Computed values

compound & case & method & remark & result \\
\hline
SiHI2 adsorbed on Si-terminated TaSi2(10-12) precovered with 6.5 I per nm² & 1.53 nm² cell & rev-vdW-DF2 & the surface itself rearranges; the layer rearranges into a higher form than its reference, and a lower one may exist; the search may have missed a lower arrangement of the layer & d$_{min}$(Si_ads-Si_surf) 2.48 Å; longest I-Si bond length in the adsorbate 2.52 Å; intra-adsorbate Si–H bond length 1.50 Å \\
SiH$_{3}$/HfSi(210) adsorption system (Si-terminated surface, crystal axes chosen so that b < c < a) & - & rev-vdW-DF2 & - & d$_{min}$(Si_ads-Si_surf) 2.35 Å; shortest Si-Hf distance (adsorbate Si, surface Hf) 2.75 Å; shortest H-Hf distance (adsorbate H, surface Hf) 2.08 Å; longest Si-H bond length in the adsorbate 1.59 Å \\
SiH$_{3}$SiH$_{2}$ on Si-terminated tetragonal WSi$_{2}$(112) with 14.5 preadsorbed F atoms per nm² & 1.24 nm² cell & rev-vdW-DF2 & the surface itself rearranges; the layer rearranges into a higher form than its reference, and a lower one may exist; the layer has a lower arrangement that the search missed; may include a further rebuilding of the surface & d$_{min}$(Si_ads-Si_surf) 2.40 Å; longest Si-H bond length in the adsorbate 1.50 Å; Si-Si bond length of the adsorbed species 2.35 Å \\
SiCl3 adsorbed on Si-terminated NiSi2(111) precovered with 5.2 Cl per nm² & 1.15 nm² cell & rev-vdW-DF2 & - & d$_{min}$(Si_ads-Si_surf) 2.40 Å; longest Cl-Si bond length in the adsorbate 2.08 Å \\